DFT results

r2SCAN run on LaNi3Cu2 (P6/mmm, #191) finished: principal component of the electric field gradient at the lanthanum site = 8.49 ×10²¹ V/m², lanthanum electric field gradient (EFG) asymmetry parameter = 0.00, magnitude of C_Q(La) = 42.3 MHz, highest NQR transition frequency for La = 9.06 MHz, principal component of the electric field gradient at the nickel site = -3.59 ×10²¹ V/m², nickel electric field gradient (EFG) asymmetry parameter = 0.96
r2SCAN+rVV10 run on K3Bi3US8 (R-3m, #166) finished: principal component of the electric field gradient at the potassium site = -1.50 ×10²¹ V/m², potassium electric field gradient (EFG) asymmetry parameter = 0.21, magnitude of C_Q(K) = 2.19 MHz, highest NQR transition frequency for K = 1.10 MHz, principal component of the electric field gradient at the bismuth site = 6.22 ×10²¹ V/m², bismuth electric field gradient (EFG) asymmetry parameter = 0.93
r2SCAN+rVV10 run on Rb6Zn4Sn5S17 (I-4m2) finished: principal component of the electric field gradient at the zinc site = 1.58 ×10²¹ V/m², zinc electric field gradient (EFG) asymmetry parameter = 0.43, magnitude of C_Q(Zn) = 4.65 MHz, highest NQR transition frequency for Zn = 1.35 MHz
r2SCAN+rVV10 run on La4PSe3 (Cmmm, #65) finished: principal component of the electric field gradient at the phosphorus site = -0.31 ×10²¹ V/m², phosphorus electric field gradient (EFG) asymmetry parameter = 0.48
r2SCAN+U run on LiMnNp2O8 (Cmmm) finished: principal component of the electric field gradient at the lithium site = -0.186 ×10²¹ V/m², lithium electric field gradient (EFG) asymmetry parameter = 0.40, magnitude of C_Q(Li) = 0.180 MHz, highest NQR transition frequency for Li = 0.092 MHz, principal component of the electric field gradient at the manganese site = 0.87 ×10²¹ V/m², manganese electric field gradient (EFG) asymmetry parameter = 0.29
r2SCAN+U run on NiPt2O2(AsO4) (C2/c) finished: principal component of the electric field gradient at the nickel site = 3.95 ×10²¹ V/m², nickel electric field gradient (EFG) asymmetry parameter = 0.06, magnitude of C_Q(Ni) = 15.5 MHz, highest NQR transition frequency for Ni = 7.75 MHz, principal component of the electric field gradient at the arsenic site = -18.3 ×10²¹ V/m², arsenic electric field gradient (EFG) asymmetry parameter = 0.38
r2SCAN+rVV10 run on C10H12IN3O (P-1) finished: principal component of the electric field gradient at the oxygen site = -14.4 ×10²¹ V/m², oxygen electric field gradient (EFG) asymmetry parameter = 0.76, magnitude of C_Q(O) = 8.89 MHz, highest NQR transition frequency for O = 2.44 MHz, principal component of the electric field gradient at the iodine site = -4.21 ×10²¹ V/m², iodine electric field gradient (EFG) asymmetry parameter = 0.45
r2SCAN run on La2CdRhO6 (P21/c, #14) finished: principal component of the electric field gradient at the rhodium site = -17.4 ×10²¹ V/m², rhodium electric field gradient (EFG) asymmetry parameter = 0.14
r2SCAN+rVV10 run on RbAcSeS (R3m, #160) finished: principal component of the electric field gradient at the rubidium site = -2.55 ×10²¹ V/m², rubidium electric field gradient (EFG) asymmetry parameter = 0.00, magnitude of C_Q(Rb) = 8.25 MHz, highest NQR transition frequency for Rb = 4.12 MHz, principal component of the electric field gradient at the actinium site = 12.6 ×10²¹ V/m², actinium electric field gradient (EFG) asymmetry parameter = 0.00
r2SCAN run on ErRu2Ge2 (I4/mmm, #139) finished: principal component of the electric field gradient at the ruthenium site = 4.49 ×10²¹ V/m², ruthenium electric field gradient (EFG) asymmetry parameter = 0.00, magnitude of C_Q(Ru) = 50.0 MHz, highest NQR transition frequency for Ru = 15.0 MHz, principal component of the electric field gradient at the germanium site = 6.34 ×10²¹ V/m², germanium electric field gradient (EFG) asymmetry parameter = 0.00
r2SCAN run on KCrTeO6 (P312) finished: principal component of the electric field gradient at the potassium site = -1.21 ×10²¹ V/m², potassium electric field gradient (EFG) asymmetry parameter = 0.01, magnitude of C_Q(K) = 1.77 MHz, highest NQR transition frequency for K = 0.885 MHz, principal component of the electric field gradient at the chromium site = -11.6 ×10²¹ V/m², chromium electric field gradient (EFG) asymmetry parameter = 0.03
r2SCAN+rVV10 run on YZnCl5 (C2/c, #15) finished: principal component of the electric field gradient at the yttrium site = 2.89 ×10²¹ V/m², yttrium electric field gradient (EFG) asymmetry parameter = 0.07, principal component of the electric field gradient at the zinc site = 3.24 ×10²¹ V/m², zinc electric field gradient (EFG) asymmetry parameter = 0.29, magnitude of C_Q(Zn) = 9.55 MHz, highest NQR transition frequency for Zn = 2.82 MHz
r2SCAN+U run on KFeMo2O8 (P-3m1, #164) finished: principal component of the electric field gradient at the molybdenum site = 1.68 ×10²¹ V/m², molybdenum electric field gradient (EFG) asymmetry parameter = 0.01, magnitude of C_Q(Mo) = 0.893 MHz, highest NQR transition frequency for Mo = 0.268 MHz
r2SCAN run on Sr2CoAsN (P4/mmm, #123) finished: principal component of the electric field gradient at the nitrogen site = -2.54 ×10²¹ V/m², nitrogen electric field gradient (EFG) asymmetry parameter = 0.00, magnitude of C_Q(N) = 1.26 MHz, highest NQR transition frequency for N = 0.941 MHz
r2SCAN run on VCoNiRh (Pmmm) finished: principal component of the electric field gradient at the rhodium site = -5.14 ×10²¹ V/m², rhodium electric field gradient (EFG) asymmetry parameter = 0.04
r2SCAN run on SrCuIrO6 (C2) finished: principal component of the electric field gradient at the strontium site = -3.94 ×10²¹ V/m², strontium electric field gradient (EFG) asymmetry parameter = 0.76, magnitude of C_Q(Sr) = 29.1 MHz, highest NQR transition frequency for Sr = 4.60 MHz, principal component of the electric field gradient at the copper site = -15.2 ×10²¹ V/m², copper electric field gradient (EFG) asymmetry parameter = 0.05
r2SCAN+rVV10 run on BaSrBe2Cl8 (R-3, #148) finished: principal component of the electric field gradient at the barium site = -4.73 ×10²¹ V/m², barium electric field gradient (EFG) asymmetry parameter = 0.00, magnitude of C_Q(Ba) = 27.0 MHz, highest NQR transition frequency for Ba = 13.5 MHz, principal component of the electric field gradient at the strontium site = -1.45 ×10²¹ V/m², strontium electric field gradient (EFG) asymmetry parameter = 0.00
r2SCAN run on Ba4Bi3InO12 (Im-3m, #229) finished: principal component of the electric field gradient at the barium site = -2.91 ×10²¹ V/m², barium electric field gradient (EFG) asymmetry parameter = 0.00, magnitude of C_Q(Ba) = 16.6 MHz, highest NQR transition frequency for Ba = 8.30 MHz, principal component of the electric field gradient at the bismuth site = -11.8 ×10²¹ V/m², bismuth electric field gradient (EFG) asymmetry parameter = 0.00
r2SCAN run on Zr2WAl3 (R-3m, #166) finished: principal component of the electric field gradient at the aluminum site = -3.30 ×10²¹ V/m², aluminum electric field gradient (EFG) asymmetry parameter = 0.01, magnitude of C_Q(Al) = 11.7 MHz, highest NQR transition frequency for Al = 3.51 MHz
r2SCAN+rVV10 run on Na2LiGaBr4 (Imma) finished: principal component of the electric field gradient at the lithium site = -0.016 ×10²¹ V/m², lithium electric field gradient (EFG) asymmetry parameter = 0.64, magnitude of C_Q(Li) = 0.015 MHz, highest NQR transition frequency for Li = 0.008 MHz, principal component of the electric field gradient at the gallium site = 0.34 ×10²¹ V/m², gallium electric field gradient (EFG) asymmetry parameter = 0.27
r2SCAN+U run on NiV2O6·4H2O (C2/c, #15) finished: principal component of the electric field gradient at the nickel site = -6.00 ×10²¹ V/m², nickel electric field gradient (EFG) asymmetry parameter = 0.69, magnitude of C_Q(Ni) = 23.5 MHz, highest NQR transition frequency for Ni = 12.7 MHz, principal component of the electric field gradient at the vanadium site = -4.85 ×10²¹ V/m², vanadium electric field gradient (EFG) asymmetry parameter = 0.23
r2SCAN run on Sc2N (R-3m, #166) finished: principal component of the electric field gradient at the scandium site = -0.40 ×10²¹ V/m², scandium electric field gradient (EFG) asymmetry parameter = 0.00, magnitude of C_Q(Sc) = 2.15 MHz, highest NQR transition frequency for Sc = 0.461 MHz, principal component of the electric field gradient at the nitrogen site = 0.74 ×10²¹ V/m², nitrogen electric field gradient (EFG) asymmetry parameter = 0.00
r2SCAN run on Mg2Cu2Al3 (C2/m, #12) finished: principal component of the electric field gradient at the magnesium site = -0.97 ×10²¹ V/m², magnesium electric field gradient (EFG) asymmetry parameter = 0.18, magnitude of C_Q(Mg) = 4.69 MHz, highest NQR transition frequency for Mg = 1.40 MHz, principal component of the electric field gradient at the copper site = 1.13 ×10²¹ V/m², copper electric field gradient (EFG) asymmetry parameter = 0.15
r2SCAN+rVV10 run on Tl2MnZr2S6 (C2/m, #12) finished: principal component of the electric field gradient at the thallium site = -9.65 ×10²¹ V/m², thallium electric field gradient (EFG) asymmetry parameter = 0.17, principal component of the electric field gradient at the manganese site = -0.88 ×10²¹ V/m², manganese electric field gradient (EFG) asymmetry parameter = 0.67, magnitude of C_Q(Mn) = 7.01 MHz, highest NQR transition frequency for Mn = 1.96 MHz